r2SCAN-D4//ωB97X-D3(BJ) gives gas-phase SnFBr fragmenting into SnBr and atomic fluorine (remark: not checked against measurements) a BDE(0 K) of 5.07 eV. r2SCAN on r2SCAN+rVV10 geometries gives a nonpolar o-phase (Pbcn) HfO2 (110) film with 4 layers of metal ions and vacuum on both sides (indexed on a 4.9 × 5.7 × 5.2 Å cell, bare) (remark: not checked against measurements) a surface energy γ (mean of both faces) of 1.61 J/m², an E_rel (reference: bulk monoclinic P21/c) of 585.5 meV per cation, an energy of the parent bulk crystal relative to the bulk monoclinic (P21/c) phase of 92.7 meV per cation and a size of the vacuum-level shift from one face to the other of 0.00 eV. a collision-limit estimate on ωB97M(2)//PBE0-D3(BJ) predicts that the gas-phase reaction PCl2(SMe) → PCl2 + SMe (remark: not checked against measurements) has a log10 of the upper-bound first-order rate constant (s⁻¹) in the high-pressure limit at 200 °C of -10.2, a log10 of the upper-bound first-order rate constant (s⁻¹) in the high-pressure limit at 300 °C of -5.1 and a log10 of the upper-bound first-order rate constant (s⁻¹) in the high-pressure limit at 400 °C of -1.6. r2SCAN ΔSCF predicts that a Ti atom (bonded to 5 N at 2.01 to 2.15 Å; 3.0 Å from the defect's centre; in the electrode's outer plane) at C on O's site (2.7 Å into the amorphous SiO2 from the electrode's outer plane) in a stack of metal-insulator-metal stack (amorphous SiO2, TiN(001) electrodes, O excess of 1.7 atoms/nm²) (remark: atoms' shifts narrowly missed their lab check; one small model of the interface; atoms move off their sites) has a Ti 2p BE shift vs. the same atom without the defect of 0.08 eV. r2SCAN+rVV10 gives zinc blende GaN doped with 16.7% Nd on the cation sites (stress-free, one quasi-random Ga40Nd8N48 cell) (remark: not checked against measurements) a relative energy with respect to the wurtzite phase of 42.9 meV per formula unit. DD-RSH-CAM predicts that Mg on Ce's site in ceria (CeO2) (Fm-3m) (remark: r2SCAN misplaces the host's 4f levels) has a (0/1+) level relative to the valence band maximum of 1.89 eV, a (0/1+) level's depth below the conduction band minimum of 3.25 eV, a (2-/0) level relative to the valence band maximum of 2.16 eV and a (2-/0) level's depth below the conduction band minimum of 2.98 eV. DFT-r2SCAN gives As on Si's site at the double Shockley stacking fault (6,2) on (0001) in SiC (P63mc) (4H polytype, Zhdanov numbers counted towards the Si face, charge +1) (remark: not checked against measurements) a dopant segregation energy at the site closest to the fault plane, taken from the side of the polar fault with the lower dopant energy, negative values meaning segregation is favored of 0.088 eV and a minimum segregation energy over sites near the planar fault, for the side of the polar fault on which the defect has the lower energy, negative if bound to the fault of 0.024 eV. B2GP-PLYP-D3(BJ)//ωB97X-D3(BJ) predicts that the gas-phase dissociative electron attachment e⁻ + SiPh(OMe)3 → SiPh(OMe)2 + OCH3⁻ (remark: not checked against measurements) has a 0 K thermochemical threshold energy of 3.75 eV.